WY<sub>2</sub>N<sub>4</sub>(001) surface [No. 62]
functional: r2SCAN
surface energy σ: 1.47 J m-2

platinum(II) oxide(211) surface [No. 131]
functional: r2SCAN
surface energy σ: 1.20 J m-2

RuSeS(201) surface [No. 198]
functional: r2SCAN
surface energy σ: 1.43 J m-2

Ga<sub>5</sub>Ta<sub>2</sub>Ti<sub>2</sub>Sb<sub>3</sub>(130) surface [No. 3]
functional: r2SCAN+rVV10
surface energy σ: 1.47 J m-2

CdAg<sub>2</sub>GeTe<sub>4</sub>(110) surface [No. 82]
functional: r2SCAN+rVV10
surface energy σ: 0.50 J m-2

BeMg<sub>2</sub>N<sub>2</sub>(11-20) surface [No. 166]
functional: r2SCAN
surface energy σ: 1.25 J m-2

thallium(I) selenide(10-17) surface [No. 166]
functional: r2SCAN+rVV10
remark: perhaps lowered by a distortion
surface energy σ: 0.26 J m-2

CuBaGe(10-13) surface [No. 194]
functional: PBEsol
surface energy σ: 0.69 J m-2

Ti<sub>4</sub>YLuLa<sub>2</sub>O<sub>10</sub>S<sub>4</sub>(110) surface [No. 38]
functional: r2SCAN
surface energy σ: 1.01 J m-2

Pt7Al3O6 [R-3m], (10-17) surface
functional: r2SCAN
surface energy σ: 1.58 J m-2

PdAg<sub>2</sub>O<sub>3</sub>(401) surface [No. 12]
functional: r2SCAN
surface energy σ: 0.95 J m-2

NbSiO<sub>4</sub>(310) surface [No. 141]
functional: r2SCAN
surface energy σ: 1.04 J m-2

IrOsRe<sub>6</sub>(001) surface [No. 25]
functional: r2SCAN
surface energy σ: 3.10 J m-2

Cu<sub>10</sub>Hf<sub>7</sub>(311) surface [No. 64]
functional: r2SCAN
surface energy σ: 2.16 J m-2

Zr3RhIr2In3 [P-62m], (30-32) surface
functional: r2SCAN
surface energy σ: 1.63 J m-2

AlIn<sub>2</sub>AuPd<sub>2</sub>Ti<sub>3</sub>Li<sub>2</sub>(102) surface [No. 119]
functional: r2SCAN
remark: may be polar
surface energy σ: 1.67 J m-2

SnZn<sub>2</sub>P<sub>2</sub>Te(114) surface [No. 119]
functional: r2SCAN+rVV10
surface energy σ: 0.80 J m-2

Al<sub>6</sub>Zn<sub>8</sub>Cu<sub>3</sub>Sr<sub>2</sub>(10-11) surface [No. 166], another cut of the same face
functional: PBEsol
surface energy σ: 1.07 J m-2

Be<sub>2</sub>Ti<sub>2</sub>C<sub>3</sub>(01-15) surface [No. 166]
functional: r2SCAN
surface energy σ: 1.75 J m-2

TcMoNb<sub>2</sub>B<sub>6</sub>(111) surface [No. 38]
functional: r2SCAN
surface energy σ: 2.36 J m-2

DyTa7O19 [P-6c2], (10-11) surface
functional: r2SCAN
surface energy σ: 1.31 J m-2

MgSr<sub>2</sub>TeO<sub>6</sub>(114) surface [No. 87]
functional: r2SCAN
surface energy σ: 1.46 J m-2

MgTi4S7 [P-3m1], (0001) surface
functional: r2SCAN+rVV10
surface energy σ: 0.18 J m-2

Te<sub>3</sub>Se<sub>3</sub>(0001) surface [No. 148]
functional: r2SCAN+rVV10
surface energy σ: 0.20 J m-2

TiGaCaN<sub>3</sub>(310) surface [No. 9]
functional: r2SCAN
remark: may be polar
surface energy σ: 1.74 J m-2

BaAlGe [P63/mmc], (10-13) surface
functional: r2SCAN
surface energy σ: 0.70 J m-2

Mo<sub>3</sub>W<sub>2</sub>Mg<sub>3</sub>N<sub>10</sub>(10-11) surface [No. 160]
functional: r2SCAN
remark: may be polar
surface energy σ: 2.99 J m-2

ScCo2In [Fm-3m], (100) surface
functional: r2SCAN
surface energy σ: 1.80 J m-2

marcasite-type iron diselenide(110) surface [No. 58], spin polarization neglected
functional: r2SCAN
remark: may be polar
surface energy σ: 1.19 J m-2

(100) BaBeSiSe4 surface [Ama2]
functional: r2SCAN
surface energy σ: 0.46 J m-2

Sn<sub>2</sub>Pt<sub>2</sub>TaY(102) surface [No. 122]
functional: r2SCAN
surface energy σ: 1.75 J m-2

Pb<sub>2</sub>Pt<sub>3</sub>Sb(100) surface [No. 63]
functional: r2SCAN
surface energy σ: 0.67 J m-2